Simulation summary

Task: estimate the HSE06 result for Ge₂N₂O (#36) (uniaxially strained by +0.75% along [100]).
Answer: longest distance from O to its first shell of neighbours 1.754 Å and mean transverse strain -0.135 %

Task: estimate the LDA result for Li₂O (#136).
Answer: mean electron mass 0.57 electron masses

Q: What does PET-OMat-S (machine-learned potential) give for TiCo2Al2 (R3m)?
A: The volume is 13.4 Å³ per atom.

Task: estimate the r2SCAN result for Ti5In4Si (P4/mmm).
Answer: energy of formation -0.31 eV per atom

Q: What does HSE06 give for CoNi₃Sn₂ (#164)?
A: The density of states within about 0.2 eV of the Fermi level is 0.442 states/eV per atom.

Task: estimate the N12 result for CdCoF₅ (#71) (AFM, alternating (110) planes).
Answer: volume 14.1 Å³ per atom

Q: What does r2SCAN give for HfNi₈ (#139)?
A: The volume is 11.5 Å³ per atom.

Q: What does rev-vdW-DF2 give for Re3S5Se (P3m1) (remark: doubtful: it relaxed to a cell whose proportions differ from the given one's by over 8%)?
A: The volume is 17.8 Å³ per atom.